Relaxed structures from a DFT study of interstitial O in amorphous Ga-Zn oxide (Ga:Zn = 5:1)

They can include metastable forms and reference structures, such as a clean host or a free molecule. Learned potentials proposed many of the starting structures, and made any amorphous part.

A periodic cell (Ga60O103Zn12), relaxed in r2SCAN:
175
Lattice="12.8269 0 0 0 12.8269 0 0 0 12.8269" pbc="T T T"
O 5.348 6.01 0.108
O 8.644 0.84 0.151
O 8.132 5.066 0.161
Ga 1.555 4.059 0.317
O 2.503 8.679 0.256
Ga 5.039 12.721 0.284
Ga 6.346 4.494 0.425
Ga 8.482 8.929 0.405
O 6.661 2.698 0.716
O 10.295 8.786 0.751
Ga 3.89 9.794 0.805
Ga 1.272 11.728 0.819
O 0.042 10.304 0.91
O 11.235 1.036 0.958
O 12.559 4.839 0.999
O 12.798 7.628 1.123
Ga 5.805 7.48 1.312
Ga 11.027 10.444 1.325
O 3.745 0.683 1.393
Ga 0.181 1.773 1.404
O 2.235 5.541 1.358
Ga 3.558 2.469 1.5
O 6.341 12.427 1.549
Ga 1.243 8.998 1.594
O 9.256 11.076 1.719
O 7.474 8.206 1.818
O 2.473 10.749 1.8
Ga 8.675 4.829 1.912
Zn 7.078 1.323 2.037
O 1.789 2.908 1.992
Ga 0.663 6.239 2.078
O 0.862 0.167 2.177
Ga 11.35 4.386 2.339
O 10.094 5.945 2.311
O 4.978 9.544 2.287
O 4.52 3.824 2.377
O 6.922 4.995 2.404
Ga 10.369 1.626 2.47
Ga 3.593 5.473 2.549
O 9.652 3.395 2.562
O 4.751 6.846 2.669
O 12.06 2.686 2.832
Zn 5.672 11.271 2.943
O 1.62 7.78 3.038
O 8.768 0.831 3.112
O 11.646 10.678 3.161
Ga 8.847 11.816 3.311
O 12.412 5.599 3.509
Ga 7.726 8.898 3.54
Ga 12.634 12.185 3.527
Zn 2.815 12.807 3.462
Ga 5.965 3.969 3.622
O 6.751 2.338 3.67
Ga 10.663 6.892 3.801
Zn 4.567 8.453 3.8
O 11.287 0.562 3.866
O 9.469 8.463 3.949
O 7.399 10.758 3.895
Zn 1.891 3.406 3.98
O 4.313 11.797 4.184
O 2.972 1.815 4.345
O 2.91 5.13 4.263
O 11.913 8.189 4.268
O 6.403 8.288 4.62
Ga 10.8 9.705 4.557
Ga 0.838 7.775 4.704
O 1.174 12.15 4.725
Ga 8.204 1.892 4.762
Ga 11.94 2.091 4.848
O 9.701 11.291 4.912
O 0.327 3.443 5.127
O 5.583 4.804 5.261
O 10.526 5.716 5.268
O 3.663 7.736 5.298
O 10.08 2.398 5.373
Ga 4.019 5.901 5.545
Ga 12.356 5.081 5.582
O 8.107 0.285 5.743
O 1.361 9.188 5.811
Ga 4.745 11.821 5.939
Zn 10.316 0.122 6.047
O 0.695 6.458 6.003
Ga 8.045 11.173 5.99
Ga 3.499 1.768 6.072
O 7.445 2.843 6.184
O 12.128 0.895 6.321
Ga 6.925 8.066 6.355
O 11.226 9.877 6.406
Ga 0.849 12.759 6.437
O 4.972 0.761 6.45
O 7.63 6.374 6.454
Ga 3.103 9 6.547
O 8.339 9.282 6.531
Ga 7.044 4.555 6.699
O 6.341 11.178 6.687
Ga 9.491 6.112 6.787
Zn 6.786 1.181 7.032
Ga 0.114 9.781 7.025
O 3.873 10.568 6.96
O 2.261 0.821 7.125
Ga 10.099 3.179 7.056
O 11.719 4.178 7.219
O 3.232 3.093 7.351
O 4.115 5.954 7.399
O 8.926 4.525 7.496
Ga 9.914 9.04 7.503
O 5.619 8.481 7.584
O 0.796 11.356 7.647
O 10.353 7.327 7.709
Zn 1.089 7.123 7.841
O 8.989 11.386 7.759
O 9.796 12.6 7.935
O 2.79 8.115 8.126
Ga 4.209 4.327 8.212
Ga 5.703 10.301 8.225
O 6.081 4.226 8.306
O 0.013 8.678 8.461
O 9.949 2.254 8.59
Ga 2.379 1.798 8.733
Ga 4.456 7.502 8.696
Ga 12.614 4.139 8.847
O 1.013 5.524 8.839
O 7.119 0.904 8.863
O 10.052 9.486 9.349
Ga 8.898 0.934 9.364
O 7.155 9.94 9.4
O 4.824 11.537 9.351
O 0.928 2.79 9.488
Ga 1.169 11.504 9.48
Ga 8.728 10.785 9.568
Zn 5.466 0.485 9.733
O 1.528 0.424 9.798
O 3.971 1.794 9.768
Zn 9.527 3.801 9.787
O 3.525 4.43 9.943
Ga 6.548 4.973 9.947
Ga 11.814 9.287 9.852
O 5.467 6.485 9.991
O 12.278 11.08 10.05
O 11.365 4.302 10.154
O 8.32 5.298 10.17
O 4.744 8.883 10.197
Ga 2.032 5.465 10.346
O 2.172 10.283 10.402
Ga 3.969 10.531 10.601
O 8.978 12.262 10.572
Ga 0.485 1.548 10.929
O 8.734 2.248 10.877
O 2.841 7.023 10.877
O 11.468 1.039 10.983
Ga 4.247 3.081 11.05
Zn 6.662 9.098 11.083
O 6.013 3.731 11.26
O 12.518 8.409 11.268
Zn 1.663 8.568 11.317
Ga 4.574 7.168 11.537
Ga 11.841 12.114 11.505
O 0.876 4.965 11.642
O 5.791 0.824 11.687
Ga 8.852 6.167 11.7
O 8.024 7.784 11.838
Ga 7.281 1.907 11.985
Ga 11.768 4.683 11.953
O 10.679 6.285 11.999
O 0.693 12.566 12.167
Ga 10.246 1.823 12.253
O 7.785 10.369 12.316
O 4.279 11.164 12.365
O 0.648 2.446 12.547
O 10.618 11.274 12.484
O 3.361 3.303 12.638
Ga 8.824 11.863 12.587
O 10.561 3.534 12.723
Ga 11.531 7.747 12.676
O 5.234 8.523 12.686

A periodic cell (Ga60O103Zn12), relaxed in HSE06:
175
Lattice="12.8269 0 0 0 12.8269 0 0 0 12.8269" pbc="T T T"
O 8.672 0.814 0.145
O 5.366 6.006 0.089
O 8.147 5.084 0.154
Ga 1.545 4.056 0.324
O 2.505 8.685 0.253
Ga 5.036 12.717 0.281
Ga 6.373 4.488 0.372
Ga 8.488 8.919 0.404
O 6.69 2.699 0.695
O 10.3 8.787 0.744
Ga 3.895 9.789 0.805
Ga 1.269 11.726 0.843
O 0.04 10.303 0.938
O 11.241 1.052 0.971
O 12.546 4.832 0.998
O 12.811 7.625 1.101
Ga 5.815 7.456 1.295
Ga 11.027 10.439 1.335
O 3.745 0.699 1.359
Ga 0.183 1.776 1.42
O 2.22 5.529 1.374
Ga 3.549 2.474 1.487
Ga 1.251 8.997 1.59
O 6.323 12.445 1.56
O 9.267 11.076 1.726
O 7.47 8.206 1.812
O 2.468 10.732 1.796
Ga 8.676 4.833 1.903
Zn 7.064 1.334 2.048
O 1.788 2.903 1.999
Ga 0.654 6.245 2.072
O 0.853 0.165 2.191
O 10.087 5.944 2.326
O 4.974 9.555 2.286
O 4.507 3.814 2.388
Ga 11.354 4.395 2.353
O 6.923 4.989 2.378
Ga 10.368 1.635 2.475
O 9.665 3.404 2.538
Ga 3.59 5.465 2.547
O 4.747 6.839 2.645
O 12.057 2.692 2.842
Zn 5.666 11.274 2.946
O 1.599 7.782 3.036
O 8.769 0.836 3.114
O 11.636 10.692 3.172
Ga 8.849 11.823 3.31
O 12.407 5.61 3.502
Ga 7.727 8.904 3.529
Ga 12.621 12.194 3.537
Zn 2.794 12.81 3.526
Ga 5.967 3.983 3.604
O 6.766 2.361 3.666
Ga 10.657 6.899 3.802
Zn 4.592 8.436 3.787
O 11.283 0.577 3.871
O 9.466 8.47 3.945
O 7.406 10.759 3.886
Zn 1.894 3.41 3.994
O 4.314 11.809 4.197
O 2.921 5.132 4.265
O 11.903 8.196 4.258
O 2.952 1.813 4.386
O 6.42 8.289 4.617
Ga 10.792 9.709 4.554
Ga 0.821 7.78 4.699
O 1.151 12.158 4.745
Ga 8.194 1.894 4.77
Ga 11.926 2.103 4.854
O 9.697 11.296 4.913
O 0.309 3.457 5.121
O 5.595 4.819 5.24
O 10.532 5.731 5.271
O 3.681 7.737 5.294
O 10.068 2.402 5.385
Ga 4.031 5.906 5.535
Ga 12.348 5.089 5.59
O 8.095 0.284 5.734
O 1.361 9.179 5.815
Ga 4.748 11.81 5.947
Zn 10.305 0.136 6.041
O 0.682 6.466 5.997
Ga 8.048 11.173 5.989
Ga 3.491 1.756 6.104
O 7.416 2.839 6.179
O 12.118 0.906 6.319
Ga 6.935 8.071 6.35
O 11.228 9.864 6.397
O 4.955 0.744 6.468
O 7.626 6.376 6.45
Ga 3.105 8.989 6.541
O 8.347 9.284 6.532
Ga 0.833 12.774 6.455
Ga 7.039 4.555 6.69
O 6.344 11.166 6.682
Ga 9.48 6.109 6.779
Zn 6.776 1.178 7.031
Ga 0.116 9.787 7.019
O 3.879 10.552 6.952
Ga 10.1 3.183 7.069
O 2.24 0.831 7.15
O 11.72 4.174 7.223
O 3.245 3.079 7.377
O 4.117 5.95 7.385
O 8.914 4.521 7.459
Ga 9.922 9.027 7.493
O 5.636 8.482 7.586
O 10.329 7.315 7.716
O 0.781 11.362 7.65
Zn 1.089 7.119 7.837
O 8.986 11.409 7.753
O 9.772 12.6 7.923
O 2.801 8.101 8.116
Ga 4.206 4.338 8.212
Ga 5.716 10.298 8.225
O 6.075 4.24 8.299
O 0.009 8.68 8.447
O 9.929 2.26 8.596
Ga 4.468 7.504 8.685
Ga 2.378 1.802 8.758
O 1.008 5.527 8.85
O 7.114 0.892 8.86
Ga 12.616 4.141 8.851
O 10.065 9.498 9.325
Ga 8.887 0.928 9.361
O 7.163 9.943 9.4
O 4.833 11.525 9.351
O 0.918 2.784 9.494
Ga 8.735 10.784 9.547
Ga 1.172 11.509 9.481
Zn 5.462 0.483 9.743
O 1.524 0.425 9.814
O 3.961 1.795 9.802
Zn 9.535 3.78 9.831
Ga 11.82 9.29 9.84
O 3.51 4.436 9.934
Ga 6.546 4.979 9.938
O 5.459 6.484 9.98
O 11.369 4.319 10.148
O 12.29 11.076 10.058
O 8.319 5.286 10.172
O 4.75 8.877 10.202
Ga 2.024 5.472 10.355
O 2.184 10.286 10.385
Ga 3.976 10.525 10.6
O 8.985 12.248 10.561
Ga 0.486 1.548 10.941
O 8.729 2.22 10.88
O 2.838 7.019 10.891
O 11.482 1.024 10.997
Ga 4.236 3.108 11.051
Zn 6.675 9.1 11.083
O 5.992 3.76 11.257
O 12.513 8.419 11.26
Zn 1.666 8.576 11.316
Ga 4.575 7.171 11.528
Ga 11.865 12.102 11.515
O 0.873 4.954 11.646
O 5.821 0.793 11.691
Ga 8.864 6.171 11.684
O 8.04 7.785 11.83
Ga 11.767 4.686 11.949
Ga 7.31 1.85 12.004
O 10.686 6.291 11.994
O 0.706 12.55 12.182
Ga 10.263 1.805 12.256
O 7.797 10.362 12.326
O 4.287 11.154 12.364
O 10.636 11.277 12.494
O 0.654 2.435 12.56
O 3.35 3.319 12.638
Ga 8.845 11.844 12.575
O 10.552 3.526 12.674
Ga 11.537 7.754 12.667
O 5.233 8.511 12.688

A periodic cell (Ga60O103Zn12, charge -1, net moment 1 μB), relaxed in r2SCAN:
175
Lattice="12.8269 0 0 0 12.8269 0 0 0 12.8269" pbc="T T T"
O 5.365 6.062 0.139
Ga 1.501 4.063 0.33
O 8.082 5.161 0.266
O 2.456 8.662 0.268
Ga 5.05 12.753 0.274
Ga 8.432 9.195 0.52
O 10.273 8.825 0.605
O 6.681 2.773 0.738
Ga 6.306 4.586 0.687
Ga 3.822 9.803 0.821
O 12.817 10.264 0.768
Ga 1.182 11.709 0.842
O 11.215 1.051 0.973
O 12.509 4.832 1.007
O 12.757 7.604 1.091
Ga 5.768 7.597 1.338
Ga 10.974 10.446 1.271
O 3.768 0.719 1.435
Ga 0.186 1.742 1.448
O 2.201 5.529 1.367
Ga 3.559 2.509 1.497
O 6.354 12.47 1.523
Ga 1.176 8.985 1.575
O 9.129 10.792 1.742
O 7.441 8.274 1.846
O 2.393 10.719 1.806
Zn 7.133 1.345 2.015
O 1.8 2.905 2.009
Ga 8.705 4.803 1.964
Ga 0.624 6.244 2.089
O 0.797 0.124 2.187
O 4.58 3.877 2.319
O 4.92 9.525 2.31
Ga 11.367 4.362 2.411
O 10.111 5.898 2.415
Ga 10.413 1.581 2.539
O 6.965 4.978 2.541
Ga 3.572 5.507 2.549
O 9.659 3.341 2.561
O 4.765 6.841 2.687
O 12.092 2.686 2.832
Zn 5.695 11.25 2.874
O 1.602 7.75 3.016
O 11.6 10.697 3.028
O 8.786 0.737 3.053
Ga 8.806 11.711 3.282
Zn 2.926 0.101 3.387
O 12.443 5.543 3.558
Ga 7.745 8.883 3.591
O 6.821 2.308 3.701
Ga 5.96 3.903 3.674
Ga 12.615 12.12 3.682
O 11.321 0.587 3.905
Ga 10.634 6.887 3.895
Zn 4.63 8.43 3.853
O 7.32 10.711 3.863
Zn 1.853 3.387 3.986
O 9.47 8.403 3.994
O 11.949 8.176 4.145
O 4.369 11.848 4.125
O 2.89 5.118 4.248
O 3.108 1.918 4.319
Ga 10.846 9.71 4.526
Ga 0.835 7.747 4.702
O 6.456 8.164 4.667
O 1.361 12.563 4.671
Ga 8.322 1.897 4.782
O 9.654 11.152 4.833
Ga 11.903 2.031 4.946
O 0.328 3.378 5.165
O 10.098 2.594 5.326
O 5.51 4.75 5.286
O 3.689 7.712 5.321
O 10.561 5.734 5.402
O 12.502 11.257 5.447
Ga 12.381 5.031 5.61
Ga 3.952 5.881 5.562
O 8.246 0.346 5.81
O 1.407 9.119 5.821
Ga 4.855 11.816 5.858
O 0.703 6.43 6.019
Ga 3.454 1.739 6.089
Ga 8.232 11.155 6.098
O 7.498 2.89 6.2
O 4.95 0.746 6.449
Ga 6.985 7.952 6.4
O 11.15 9.446 6.383
O 12.056 0.959 6.505
Ga 0.745 12.71 6.465
O 7.677 6.21 6.557
Ga 3.114 8.99 6.56
O 8.347 9.177 6.635
Ga 6.876 4.513 6.683
O 6.461 11.235 6.662
Zn 10.297 0.157 6.794
Zn 6.793 1.16 6.949
Ga 0.062 9.901 6.859
O 4.028 10.512 6.872
Ga 9.527 5.911 6.966
O 2.172 0.854 7.119
Ga 10.153 3.055 7.13
O 11.749 4.101 7.268
O 3.205 3.093 7.352
O 4.098 5.939 7.407
O 5.691 8.437 7.623
Ga 9.908 8.798 7.565
O 9.331 11.531 7.591
O 0.908 11.328 7.714
O 9.063 4.344 7.838
Zn 1.058 7.2 7.845
O 10.23 7.109 8.041
O 9.904 1.581 8.174
Ga 4.151 4.322 8.245
O 2.824 8.137 8.159
Ga 5.735 10.321 8.151
O 6.032 4.216 8.337
O 0.021 8.77 8.365
Ga 2.316 1.791 8.726
Ga 4.476 7.505 8.703
O 6.979 0.898 8.813
Ga 12.638 4.169 8.887
O 0.992 5.588 8.868
Ga 8.848 10.916 9.239
O 10.059 9.493 9.33
O 7.23 10.108 9.297
O 4.798 11.512 9.323
Ga 8.67 1.106 9.43
O 0.919 2.808 9.531
Ga 1.192 11.488 9.522
Zn 5.359 0.476 9.728
O 1.496 0.429 9.823
O 3.903 1.796 9.763
Zn 9.467 4.118 9.822
Ga 11.836 9.296 9.783
O 3.471 4.436 9.968
Ga 6.494 4.981 9.983
O 5.399 6.466 10.009
O 12.274 11.089 10.076
O 11.338 4.248 10.158
O 4.845 8.901 10.222
O 8.199 5.502 10.281
Ga 2.012 5.519 10.381
O 9.02 12.342 10.381
O 2.204 10.286 10.459
Ga 4.01 10.519 10.626
O 8.592 2.494 10.667
O 2.846 7.06 10.896
O 11.448 1.072 10.99
Ga 0.48 1.549 10.965
Ga 4.195 3.069 11.049
Zn 6.795 9.207 10.96
O 5.974 3.67 11.211
O 12.518 8.359 11.182
Zn 1.64 8.583 11.332
Ga 11.82 12.131 11.511
O 0.828 4.98 11.647
Ga 4.586 7.234 11.553
O 5.757 0.899 11.677
Ga 8.749 6.328 11.832
Ga 7.18 2.142 11.892
O 7.966 7.957 11.946
Ga 11.706 4.71 11.971
O 10.614 6.302 11.992
O 0.66 12.593 12.181
Ga 10.299 1.839 12.31
O 7.669 10.528 12.271
Ga 8.741 11.99 12.27
O 4.25 11.202 12.391
O 10.518 11.426 12.512
O 0.602 2.455 12.584
O 3.318 3.306 12.636
Ga 11.515 7.77 12.612
O 8.617 0.953 12.743
O 10.444 3.578 12.67
O 5.142 8.579 12.727

A periodic cell (Ga60O103Zn12, charge -1, net moment 1 μB), relaxed in HSE06:
175
Lattice="12.8269 0 0 0 12.8269 0 0 0 12.8269" pbc="T T T"
O 5.384 6.06 0.124
Ga 1.488 4.06 0.338
O 8.102 5.179 0.268
O 2.449 8.671 0.264
Ga 5.048 12.753 0.275
Ga 8.438 9.203 0.521
O 10.279 8.832 0.584
O 6.703 2.78 0.727
Ga 6.334 4.59 0.658
Ga 3.819 9.799 0.821
O 12.809 10.265 0.789
Ga 1.177 11.704 0.861
O 11.222 1.061 0.993
O 12.496 4.826 1.005
O 12.759 7.602 1.082
Ga 5.772 7.588 1.323
Ga 10.97 10.44 1.281
O 3.773 0.732 1.427
O 2.187 5.518 1.384
Ga 0.19 1.745 1.467
Ga 3.55 2.514 1.492
O 6.34 12.483 1.533
Ga 1.177 8.985 1.572
O 7.434 8.28 1.837
O 2.384 10.703 1.804
O 9.134 10.752 1.768
Zn 7.126 1.352 2.023
O 1.797 2.901 2.017
Ga 8.708 4.808 1.965
Ga 0.615 6.248 2.088
O 0.789 0.121 2.195
O 4.568 3.869 2.33
O 4.914 9.53 2.305
Ga 11.372 4.366 2.421
O 10.107 5.894 2.436
Ga 10.411 1.588 2.55
O 9.672 3.348 2.539
O 6.965 4.972 2.521
Ga 3.57 5.5 2.547
O 4.76 6.836 2.664
O 12.089 2.689 2.841
Zn 5.689 11.248 2.877
O 8.788 0.734 3.044
O 1.579 7.755 3.017
O 11.596 10.703 3.04
Ga 8.798 11.711 3.278
Zn 2.94 0.119 3.424
O 12.441 5.55 3.553
Ga 7.748 8.887 3.579
O 6.841 2.331 3.7
Ga 5.96 3.912 3.66
Ga 12.606 12.132 3.678
Zn 4.655 8.415 3.842
O 11.319 0.599 3.909
Ga 10.63 6.883 3.906
O 7.318 10.709 3.857
Zn 1.865 3.39 4.002
O 9.465 8.398 3.996
O 4.368 11.844 4.138
O 11.936 8.174 4.153
O 2.901 5.125 4.25
O 3.113 1.926 4.351
Ga 10.829 9.705 4.518
Ga 0.82 7.751 4.702
O 6.476 8.158 4.663
O 1.33 12.572 4.693
Ga 8.316 1.907 4.795
O 9.643 11.149 4.825
Ga 11.899 2.039 4.951
O 0.317 3.387 5.158
O 10.091 2.596 5.332
O 5.522 4.763 5.271
O 3.708 7.714 5.319
O 10.564 5.732 5.409
O 12.531 11.268 5.442
Ga 12.379 5.033 5.616
Ga 3.965 5.887 5.555
O 8.239 0.35 5.801
O 1.41 9.109 5.829
Ga 4.851 11.805 5.866
O 0.695 6.433 6.013
Ga 3.45 1.733 6.113
Ga 8.229 11.151 6.091
O 7.483 2.894 6.207
Ga 6.998 7.954 6.395
O 11.163 9.48 6.373
O 4.937 0.73 6.454
O 12.044 0.964 6.503
Ga 0.736 12.73 6.485
O 7.678 6.207 6.558
Ga 3.121 8.979 6.557
O 8.356 9.176 6.629
Ga 6.867 4.518 6.68
O 6.46 11.221 6.651
Zn 10.272 0.174 6.785
Zn 6.78 1.157 6.943
Ga 0.074 9.902 6.863
O 4.032 10.498 6.875
Ga 9.523 5.912 6.968
O 2.162 0.864 7.142
Ga 10.165 3.059 7.135
O 11.763 4.09 7.27
O 3.221 3.08 7.379
O 4.106 5.933 7.396
Ga 9.928 8.807 7.543
O 5.707 8.436 7.622
O 9.325 11.534 7.575
O 0.883 11.341 7.725
O 9.078 4.347 7.835
Zn 1.062 7.192 7.844
O 10.227 7.121 8.018
O 9.891 1.588 8.17
Ga 4.15 4.331 8.25
O 2.839 8.12 8.15
Ga 5.747 10.32 8.15
O 6.029 4.229 8.337
O 0.022 8.767 8.359
Ga 2.318 1.794 8.75
Ga 4.493 7.505 8.694
O 6.972 0.864 8.799
Ga 12.642 4.167 8.893
O 0.991 5.587 8.879
Ga 8.855 10.914 9.216
O 10.076 9.505 9.304
O 7.243 10.106 9.289
O 4.813 11.498 9.33
Ga 8.652 1.106 9.416
O 0.912 2.8 9.54
Ga 1.194 11.491 9.529
Zn 5.356 0.474 9.737
O 1.496 0.428 9.84
O 3.894 1.794 9.796
Zn 9.461 4.113 9.83
Ga 11.842 9.294 9.775
O 3.461 4.438 9.966
Ga 6.492 4.981 9.987
O 5.39 6.46 10.003
O 11.336 4.268 10.147
O 12.287 11.077 10.098
O 4.856 8.894 10.227
O 8.192 5.505 10.288
Ga 2.006 5.519 10.392
O 2.218 10.287 10.442
O 9.027 12.339 10.354
O 8.534 2.502 10.623
Ga 4.02 10.512 10.629
O 2.841 7.052 10.911
O 11.462 1.055 11.007
Ga 0.483 1.544 10.978
Zn 6.816 9.21 10.952
Ga 4.186 3.088 11.056
O 5.96 3.684 11.221
O 12.516 8.363 11.176
Zn 1.643 8.589 11.328
Ga 4.584 7.234 11.545
Ga 11.838 12.118 11.53
O 5.774 0.887 11.684
O 0.823 4.967 11.65
Ga 8.758 6.338 11.826
Ga 7.184 2.135 11.887
O 7.978 7.965 11.947
Ga 11.7 4.711 11.963
O 10.618 6.307 11.991
Ga 8.756 11.995 12.227
O 0.673 12.579 12.195
Ga 10.327 1.821 12.329
O 7.69 10.536 12.269
O 4.255 11.196 12.394
O 10.522 11.448 12.535
O 0.607 2.442 12.598
O 3.306 3.313 12.64
O 10.435 3.567 12.619
Ga 11.521 7.773 12.606
O 8.637 0.952 12.703
O 5.126 8.567 12.73

A periodic cell (Ga60O103Zn12, charge -2), relaxed in r2SCAN:
175
Lattice="12.8269 0 0 0 12.8269 0 0 0 12.8269" pbc="T T T"
O 5.361 6.079 0.104
O 8.103 5.155 0.201
Ga 5.095 12.777 0.228
Ga 1.498 4.08 0.329
O 2.488 8.647 0.262
Ga 8.47 9.199 0.545
Ga 6.322 4.589 0.591
O 6.727 2.776 0.687
O 10.308 8.818 0.656
Ga 3.838 9.818 0.79
O 12.817 10.294 0.876
Ga 1.193 11.746 0.947
O 11.284 1.032 1.022
O 12.499 4.821 0.999
O 12.815 7.597 1.037
O 3.801 0.75 1.318
Ga 5.763 7.605 1.312
O 2.19 5.553 1.359
Ga 10.998 10.441 1.378
Ga 0.26 1.737 1.508
Ga 3.574 2.517 1.469
O 6.38 12.491 1.503
Ga 1.213 8.991 1.581
O 7.439 8.252 1.824
O 2.421 10.684 1.803
O 9.171 10.727 1.828
Ga 8.712 4.753 1.899
Zn 7.163 1.363 1.993
O 1.828 2.942 2.01
Ga 0.613 6.255 2.099
O 0.917 0.174 2.271
O 4.582 3.891 2.293
O 4.927 9.515 2.278
Ga 11.377 4.341 2.415
O 10.097 5.862 2.391
O 9.689 3.309 2.511
O 6.973 4.994 2.464
Ga 3.575 5.515 2.52
Ga 10.466 1.542 2.59
O 4.756 6.859 2.666
Zn 5.624 11.295 2.833
O 12.117 2.676 2.871
O 8.816 0.719 3.024
O 1.573 7.767 3.031
O 11.626 10.659 3.191
Ga 8.711 11.704 3.303
Zn 2.787 0.11 3.479
O 12.437 5.531 3.546
O 6.876 2.371 3.643
Ga 5.975 3.942 3.624
Ga 7.671 8.874 3.576
Zn 4.599 8.454 3.841
O 7.224 10.683 3.783
Ga 10.56 6.843 3.884
O 11.358 0.588 3.987
Zn 1.888 3.423 3.995
O 11.868 8.136 4.034
O 9.366 8.325 4.025
Ga 12.555 12.018 4.018
O 4.332 11.889 4.104
O 2.892 5.162 4.225
O 3.12 1.958 4.332
Ga 10.712 9.618 4.565
Ga 0.737 7.805 4.688
O 6.415 8.139 4.685
O 1.37 12.413 4.749
Ga 8.321 1.886 4.774
O 9.545 11.076 4.831
Ga 11.96 2.065 4.979
O 0.363 3.442 5.161
O 5.507 4.794 5.239
O 10.105 2.571 5.314
O 3.611 7.772 5.3
O 10.545 5.716 5.407
Ga 3.942 5.946 5.527
O 7.981 0.292 5.631
Ga 12.377 5.059 5.604
O 1.276 9.228 5.767
Ga 4.848 11.814 5.833
O 12.103 11.495 5.89
O 0.656 6.492 6.011
Ga 3.458 1.751 6.092
Ga 8.213 11.249 6.137
O 7.465 2.886 6.171
O 11.124 9.182 6.339
O 4.931 0.734 6.45
Ga 6.995 7.946 6.409
Ga 2.988 9.063 6.523
Ga 0.821 12.699 6.51
O 12.253 1.159 6.601
Ga 6.846 4.51 6.64
O 7.686 6.185 6.572
O 8.334 9.166 6.716
O 6.434 11.179 6.652
O 4.001 10.513 6.837
Zn 6.756 1.169 6.912
Ga 12.754 9.98 6.87
Zn 10.748 12.731 6.912
Ga 9.531 5.822 6.994
Ga 10.216 2.955 7.133
O 2.254 0.825 7.17
O 11.75 4.109 7.262
O 3.195 3.11 7.351
O 4.086 5.968 7.373
O 5.685 8.431 7.619
Ga 9.892 8.674 7.585
O 9.333 11.603 7.595
O 1.02 11.283 7.744
O 9.088 4.234 7.83
Zn 0.993 7.235 7.844
O 9.988 1.448 8.125
O 10.171 7 8.135
O 2.769 8.161 8.114
Ga 5.712 10.302 8.147
Ga 4.137 4.354 8.217
O 6.015 4.225 8.309
O 12.795 8.81 8.36
Ga 2.338 1.795 8.746
Ga 4.432 7.53 8.659
O 7.007 0.821 8.751
Ga 12.645 4.158 8.876
O 0.972 5.606 8.854
Ga 8.833 10.891 9.204
O 10.056 9.484 9.305
O 7.198 10.131 9.33
O 4.769 11.519 9.295
Ga 8.7 1.056 9.356
O 0.935 2.811 9.547
Ga 1.215 11.49 9.541
Zn 5.383 0.476 9.691
O 3.932 1.813 9.775
Zn 9.468 4.094 9.81
Ga 11.824 9.331 9.797
O 1.527 0.432 9.863
O 3.457 4.457 9.94
Ga 6.494 5.003 9.946
O 5.381 6.476 9.964
O 11.343 4.241 10.146
O 12.273 11.122 10.081
O 8.204 5.51 10.241
O 4.817 8.907 10.187
Ga 1.996 5.529 10.365
O 9.05 12.311 10.357
O 2.201 10.288 10.499
O 8.544 2.478 10.551
Ga 4.007 10.531 10.614
O 2.836 7.069 10.87
O 11.487 1.045 11.027
Ga 0.509 1.543 10.995
Ga 4.197 3.116 11.034
Zn 6.785 9.235 11.006
O 5.973 3.721 11.214
O 12.511 8.402 11.195
Zn 1.637 8.582 11.346
Ga 4.586 7.25 11.511
O 5.849 0.866 11.621
O 0.822 4.985 11.638
Ga 11.864 12.106 11.577
Ga 7.234 2.131 11.848
Ga 8.766 6.344 11.785
O 8.02 7.986 11.93
Ga 11.705 4.707 11.958
O 10.629 6.308 11.976
Ga 8.783 11.993 12.225
O 0.699 12.565 12.232
O 7.703 10.541 12.309
Ga 10.381 1.807 12.37
O 4.298 11.205 12.369
O 0.619 2.45 12.609
O 3.319 3.355 12.618
O 10.43 3.565 12.622
Ga 11.522 7.773 12.619
O 10.541 11.42 12.573
O 8.68 0.958 12.705
O 5.183 8.594 12.675
